Computed values

NH2/NH-terminated amorphous Si3N4 (4.3 NH2/nm², 4.3 NH/nm²), reaction Mo(CO)6 → Mo(CO)5* + CO at a full inhibitor layer of hexafluoroacetylacetone (enol) (bound by Hhfac + NH2* → C5HO2F6* + NH3; 1.7 per nm²), less one molecule per cell,, 1.16 nm² supercell by r²SCAN+rVV10 (remark: one patch of a glass that a learned potential made; the slab has a lower form) -> partial charge of the reacting N atom at the transition state from Bader analysis -1.53 e, partial charge of the reacting Mo atom at the transition state from Bader analysis 1.45 e, partial charge of the reacting C atom at the transition state from Bader analysis 1.13 e